Computed values

1. BaSb₂Te₄, two-dimensional structure: r²SCAN VBM depth below vacuum 5.57 eV
2. GeS₂, two-dimensional structure, +0.8% biaxial strain in its plane: HSE06 VBM depth below vacuum 6.50 eV
3. ordered SiAs₀.₅P₀.₅, two-dimensional structure: revTPSS (remark: doubtful) VBM depth below vacuum 5.79 eV
4. WMoO6, sheet, +1.2% uniaxial strain along a shortest lattice vector: PBEsol (remark: doubtful) VBM depth below vacuum 8.09 eV
5. Sb₄S₃SeTe₂, two-dimensional structure, +2% uniaxial strain along a shortest lattice vector: PW91 (remark: doubtful) VBM depth below vacuum 5.29 eV
6. ZrSSe, sheet: HSE06 VBM depth below vacuum 6.42 eV
7. Hf₂SnS₃Se₃, two-dimensional structure, -1.5% biaxial strain in its plane: r²SCAN VBM depth below vacuum 6.13 eV
8. ordered InSe₀.₅S₀.₅, two-dimensional structure, +1.2% biaxial strain in its plane: PBE (remark: doubtful) VBM depth below vacuum 6.35 eV
9. BiScSeTe2, sheet, +1.2% uniaxial strain along a shortest lattice vector: PBE VBM depth below vacuum 5.36 eV
10. WMo₂S₆, two-dimensional structure, +0.8% biaxial strain in its plane: PBEsol VBM depth below vacuum 5.92 eV
11. ordered W₀.₅Mo₀.₅S₂, two-dimensional structure: r²SCAN VBM depth below vacuum 5.99 eV
12. WSeTe, two-dimensional structure: LDA VBM depth below vacuum 5.08 eV
13. MoTe2, sheet, +4.5% uniaxial strain in its plane, at right angles to a shortest lattice vector, other dimensions held: PBEsol VBM depth below vacuum 4.99 eV
14. ordered In₀.₅Ga₀.₅O, two-dimensional structure: r²SCAN (remark: doubtful) VBM depth below vacuum 6.57 eV
15. GaTe, sheet, +0.75% biaxial strain in its plane: HSE06@PBE VBM depth below vacuum 5.63 eV
16. AlSe, two-dimensional structure, -0.75% uniaxial strain along a shortest lattice vector: PBEsol+D3(BJ) VBM depth below vacuum 5.15 eV
17. ordered InTe₀.₅Se₀.₅, two-dimensional structure, +2% uniaxial strain in its plane, at right angles to a shortest lattice vector, other dimensions held: HSE06 (remark: doubtful) VBM depth below vacuum 5.83 eV
18. HfSn3S8, sheet, +2% biaxial strain in its plane: PBE VBM depth below vacuum 6.86 eV
19. PbPS₃, two-dimensional structure: SCAN VBM depth below vacuum 6.38 eV
20. ordered MoS₀.₅Se₁.₅, two-dimensional structure, +1% uniaxial strain in its plane, at right angles to a shortest lattice vector: HSEsol (remark: doubtful) VBM depth below vacuum 5.79 eV
21. CuTe2Cl, sheet: PBE VBM depth below vacuum 5.15 eV
22. ordered HfS₁.₅Se₀.₅, two-dimensional structure: PBE VBM depth below vacuum 6.18 eV
23. GaS, two-dimensional structure, +4.8% biaxial strain in its plane: PBE VBM depth below vacuum 6.08 eV
24. SnPtS₄, two-dimensional structure, +1.2% biaxial strain in its plane: PBE VBM depth below vacuum 6.06 eV
25. VReS₄, two-dimensional structure, +1.5% uniaxial strain along a shortest lattice vector: HSE06 VBM depth below vacuum 6.08 eV
26. Re₃Te₂Se₂Br, two-dimensional structure, +1% biaxial strain in its plane: HSE06@PBE VBM depth below vacuum 6.34 eV
27. As₂S₃, two-dimensional structure, +2% uniaxial strain in its plane, at right angles to a shortest lattice vector: PBEsol VBM depth below vacuum 5.77 eV
28. WSe2, sheet, on the lattice of WS2: HSE06@PBE VBM depth below vacuum 5.14 eV
29. Cd₂AsI, two-dimensional structure: PBE (remark: doubtful) VBM depth below vacuum 4.38 eV
30. LuCl₃, two-dimensional structure: PBEsol (remark: doubtful) VBM depth below vacuum 8.28 eV
31. PbI₂, two-dimensional structure, +2% biaxial strain in its plane: PBE+D3(BJ) VBM depth below vacuum 6.50 eV
32. In3GaS4, sheet, +0.5% biaxial strain in its plane: r²SCAN (remark: doubtful) VBM depth below vacuum 6.68 eV